We ran DFT (r2SCAN) on CsHgPdF₅ (Imma) and found that its Vzz at the Cs nucleus is -5.65 ×10²¹ V/m², its asymmetry parameter of the electric field gradient at Cs is 0.18, its Cs quadrupolar coupling magnitude is 0.469 MHz and its highest pure quadrupole resonance frequency of cesium is 0.100 MHz.